DFT results

1. clean Mo(110) surface, surface Mo atom (bonded to 10 Mo, and to N of the adsorbate; 0.1 Å above the adsorbate-free surface's top heavy atom) beside intact adsorbed SiMe3(NEt2), surface concentration Γ = 0.89 nm⁻²: r²SCAN+rVV10 shortest Mo–Mo bond length 2.71 Å, maximum Mo–Mo bond length 3.20 Å, substrate–adsorbate bond distance d(Mo–N) 2.62 Å